{"formula": "ZrO2 in the antipolar Pbca structure with a cation-site Ge doping level of 6.25%", "case": "coherent with the (001) plane of the polar phase at -1% biaxial strain, in its own most stable orientation, one SQS supercell (Zr30Ge2O64)", "xc": "r²SCAN+rVV10", "effective coordination number of Ge": 5.8, "mean bond length at Ge sites [Å]": 1.946, "effective coordination number of Zr": 6.8, "mean bond length at Zr sites [Å]": 2.145, "effective coordination number of O": 3.3, "mean bond length at O sites [Å]": 2.126}